cubic Ba2Sb7I (P213, cubic) by HSE06 => theoretical electronic band gap 1.61 eV